Calculated properties

crystal; space group; case; method; result
SrFeSn(PO4)3; R-3; -; r²SCAN+U and HSE06; maximum polar-mode LO frequency ωLO 1244 cm⁻¹
Er2O2(CN2); P-3m1; free holes; r²SCAN + SOC; "thermopower at 300 K for a doping level of 1e+18 cm⁻³ 722 μV/K; thermopower at 300 K for a doping level of 1e+19 cm⁻³ 524 μV/K; thermopower at 300 K for a doping level of 1e+20 cm⁻³ 326 μV/K; thermopower at 300 K for a doping level of 1e+21 cm⁻³ 136 μV/K"